First-principles data

triclinic Al2SeSI2 (space group #2); HSE06+D3; volume: 33.1 Å³ per atom
hexagonal AlGa2Zr6 (space group #189); DFT (LDA); formation energy: -0.40 eV per atom
Ba2AlTaO6 (space group Fm-3m), at 8 GPa; DFT-PBEsol; static dielectric constant: 19.2
tetragonal magnesium gallium selenide (space group #111); WC; volume: 25.1 Å³ per atom
orthorhombic Ni2AuCa2 (space group #71), on the lattice of Ca2RhNi2; DFT-PBEsol; electron-phonon coupling constant λ: 0.195; electrons' mean free path at 300 K: 11.29 nm
AlAsSiS (space group P3m1); vdW-DF3-opt1; calculated smallest direct gap: 1.813 eV
tetragonal W2Ca3N6 (space group #139), -3.6% biaxial strain in the (001) plane, other dimensions held; DFT-r2SCAN (remark: without LO-TO splitting); highest zone-center phonon: 952 cm⁻¹
monoclinic Li2SiSeS2 (space group #9); DFT (LDA) (remark: doubtful: it includes the strain energy of another functional's geometry); energy of mixing from Li2SiSe3 and Li2SiS3 in the Cc structure: -8.107 meV/atom